BiRbF6 in R-3, no. 148 was studied in r2SCAN, where its formation energy per atom equals -2.40 eV atom⁻¹.
ZnBa2O2I2 in C2/m, no. 12 was studied in r2SCAN+rVV10, where its formation energy per atom equals -2.24 eV atom⁻¹.
RuZr4As in I422, no. 97 was studied in r2SCAN+rVV10, where its formation energy per atom equals -0.69 eV atom⁻¹.
Within r2SCAN, In2ZnSiP4 in I-42m, no. 121 is found to have a formation energy per atom of -0.36 eV atom⁻¹.
Within r2SCAN+rVV10, Na2KBP2 in Pnnm, no. 58 is found to have a formation energy per atom of -0.47 eV atom⁻¹.
Within r2SCAN+rVV10, Si2O3I2 in P321, no. 150 is found to have a formation energy per atom of -2.05 eV atom⁻¹.
Within r2SCAN+rVV10, Sn6AgAs2P in R-3m, no. 166 is found to have a formation energy per atom of 0.04 eV atom⁻¹.
Within r2SCAN, Ga2BaAs2 in P21/c, no. 14 is found to have a formation energy per atom of -0.81 eV atom⁻¹.
Within r2SCAN, Nb3Ba2NaO10 in I-4m2, no. 119 is found to have a formation energy per atom of -3.02 eV atom⁻¹.
NiAsP in Cc, no. 9 was studied in r2SCAN, where its formation energy per atom equals -0.28 eV atom⁻¹.
SnZrO3 in R3m, no. 160 was studied in r2SCAN, where its formation energy per atom equals -2.66 eV atom⁻¹.
C15 Ni2Ca in Fd-3m, no. 227 was studied in r2SCAN, where its formation energy per atom equals -0.12 eV atom⁻¹.
AlBe2LiS4 in I-4, no. 82 was studied in r2SCAN, where its formation energy per atom equals -1.31 eV atom⁻¹.
Within r2SCAN+rVV10, SiO2 in Pna21, no. 33 is found to have a formation energy per atom of -3.02 eV atom⁻¹. Measurements on SiO2 (cristobalite) find a formation enthalpy of -909.5 kJ/mol (298 K).
Within r2SCAN, TaCsO3 in R3m, no. 160 is found to have a formation energy per atom of -2.64 eV atom⁻¹.
Within r2SCAN+rVV10, ZrCu3Hg5 in I4mm is found to have a formation energy per atom of 0.04 eV atom⁻¹.
Al4PaTh in F-43m, no. 216 was studied in r2SCAN, where its formation energy per atom equals -0.35 eV atom⁻¹.
Mg2TlNaF6 in R3, no. 146 was studied in r2SCAN, where its formation energy per atom equals -3.25 eV atom⁻¹.
Within LDA, LiTeF5 in C2, no. 5 is found to have a formation energy per atom of -2.54 eV atom⁻¹.
Rh2RbAs2 in I4/mmm, no. 139 was studied in r2SCAN+rVV10, where its formation energy per atom equals -0.69 eV atom⁻¹.
Within r2SCAN+rVV10, rhombohedral K2LiAlF6 in R-3m is found to have a formation energy per atom of -3.53 eV atom⁻¹.
Nb2Se in P4/nmm was studied in r2SCAN, where its formation energy per atom equals -0.62 eV atom⁻¹.
Within r2SCAN, HgTb in Pm-3m, no. 221 is found to have a formation energy per atom of -0.60 eV atom⁻¹.
Within r2SCAN+rVV10, Au2HgAs2 in Cmcm is found to have a formation energy per atom of 0.01 eV atom⁻¹.
WO3 in I41md, no. 109 was studied in r2SCAN, where its formation energy per atom equals -2.28 eV atom⁻¹. When WO3 (monoclinic, P21/c) is measured, the formation enthalpy is -842.7 kJ/mol (298 K).
Sb2As2O3Cl6 in P-4 was studied in r2SCAN+rVV10, where its formation energy per atom equals -1.12 eV atom⁻¹.
TiNaCsO3 in I4mm, no. 107 was studied in r2SCAN, where its formation energy per atom equals -2.51 eV atom⁻¹.
Within r2SCAN, Mo2VP in I-42m, no. 121 is found to have a formation energy per atom of -0.49 eV atom⁻¹.
Bi2MgBa in I4/mmm, no. 139 was studied in LDA, where its formation energy per atom equals -0.72 eV atom⁻¹.
Within PBE, ThSbTe in Immm, no. 71 is found to have a formation energy per atom of -0.98 eV atom⁻¹.
Within r2SCAN, HgSrAs2O7 in P-1, no. 2 is found to have a formation energy per atom of -1.66 eV atom⁻¹.
Within r2SCAN, TbB2 in P6/mmm, no. 191 is found to have a formation energy per atom of -0.62 eV atom⁻¹.